DFT results

crystal  system  functional  remark  electronic reaction energy [eV]  reaction free energy with each gas at 1 bar (200 °C) [eV]  reaction free energy with each gas at 1 bar (300 °C) [eV]  reaction free energy with each gas at 1 bar (400 °C) [eV]
the reaction MoOCl4(g) + Si3H8(g) → MoSi2(s) + SiCl4(g) + 3 H2(g) + H2O(g)  -  optB88-vdW//rev-vdW-DF2  this method missed its lab check, putting depositions too far uphill  -3.67  -4.93  -5.20  -5.46
Ir(CH$_2$CHCH$_2$)(CO)$_3$(g) + 3 O$_2$(g) -> Ir(s) + 3 CO$_2$(g) + 3 CO(g) + 5/2 H$_2$(g)  -  r2SCAN+rVV10//rev-vdW-DF2  this method missed its lab check, putting depositions too far uphill  -9.61  -12.75  -13.29  -13.84
net reaction W(CH$_3$)$_6$(gas) + 3 CH$_3$OH(gas) → W(solid) + 3 HCHO(gas) + 6 CH$_4$(gas)  -  r2SCAN+rVV10//rev-vdW-DF2  this method missed its lab check, putting depositions too far uphill  -3.51  -6.92  -7.54  -8.16
reaction Ni(CH2CHCH2)2(g) + 3 [Al(CH3)2Cl]2(g) → NiAl(s) + 2 Al(CH2CHCH2)(CH3)2(g) + 3 Al(CH3)Cl2(g) + 5 CH3(g)  -  optB88-vdW//rev-vdW-DF2  this method missed its lab check, putting depositions too far uphill  11.35  6.20  5.25  4.32
reaction Rh(C2H4)2(acac)(g) + 47/6 O3(g) → Rh(s) + 9 CO2(g) + 15/2 H2O(g)  acac: acetylacetonate  r2SCAN+rVV10//rev-vdW-DF2  this method missed its lab check, putting depositions too far uphill  -62.74  -67.48  -68.53  -69.55
reaction Ni(dmap)2(g) + 2 Al(C2H5)3(g) → Ni(s) + 2 Al(C2H5)2(dmap)(g) + 2 C2H4(g) + H2(g)  dmap: 1-dimethylamino-2-propoxide  optB88-vdW//rev-vdW-DF2  this method missed its lab check, putting depositions too far uphill  -2.40  -3.72  -3.95  -4.18
Co(CH$_2$CHCH$_2$)(CO)$_3$(g) + 3 O$_2$(g) -> Co(s) + 3 CO$_2$(g) + 3 CO(g) + 5/2 H$_2$(g)  -  RPBE//rev-vdW-DF2  this method missed its lab check, putting depositions too far uphill  -9.57  -12.76  -13.32  -13.88
reaction 2 NiCp(NO)(g) + 3 Al(CH3)3(g) → Ni2Al3(s) + 2 CpH(g) + HCN(g) + 2 CO(g) + 1/2 N2(g) + 6 CH4(g)  -  r2SCAN+rVV10//rev-vdW-DF2  this method missed its lab check, putting depositions too far uphill  -6.22  -9.70  -10.38  -11.05